Calculations on MoO2Cl2 adsorbed on a full inhibitor layer of butanoic acid (bound by nPrCOOH → C4H7O* + O* + ½ H2; 3.9 per nm²), less one molecule per cell, on bare Mo(110) (1.54 nm² cell) with r²SCAN+rVV10 yield a minimum O(molecule)–Mo(surface) distance of 2.06 angstrom, a minimum Mo(molecule)–O(inhibitor) distance of 2.09 angstrom, a h(Mo) of the precursor above the uppermost heavy atom of the unperturbed layer of -2.6 angstrom and a q_Bader of the adsorbed molecule of -0.84 e.